Calculated properties

- Si₂Cl₆ adsorbed on Ni/Si-terminated NiSi(111) precovered with 1.3 iPr-amd per nm², 1.54 nm² cell, iPr-amd: N,N'-diisopropylacetamidinate: rev-vdW-DF2 longest chlorine-silicon bond length in the adsorbate 2.06 Å, r(Si–Si) within the adsorbate 2.34 Å
- atomic Cl adsorbed on Co/Si-terminated CoSi(100) precovered with 2.6 acac per nm², 1.56 nm² cell, acac: acetylacetonate: r²SCAN+rVV10//rev-vdW-DF2 (remark: the same calculation in rev-vdW-DF2 missed its lab check on clean surfaces; the slab's lower magnetic state isn't used; the clean surface's cell may differ in width) change in adsorbate binding energy from the clean surface (positive = weakened, negative = strengthened) 0.16 eV
- decomposition of surface-bound CH₃C(CH)NH₂ to surface-bound CH₃C(C)NH₂ and hydrogen adatom on Pt(111): RPBE//rev-vdW-DF2 barrier height from the adsorbed reactant to the transition state 0.35 eV
- gaseous GaH(OH)2, name: hydridodihydroxogallium: binary-encounter-Bethe (BEB) theory on G0W0 levels//ωB97X-D3(BJ) (remark: not checked against measurements) electron-impact TICS at 12 eV 0.0276 Å², electron-impact TICS at 15 eV 0.729 Å², electron-impact TICS at 20 eV 2.18 Å², electron-impact TICS at 30 eV 4.34 Å², electron-impact TICS at 50 eV 6.51 Å², electron-impact TICS at 70 eV 7.23 Å²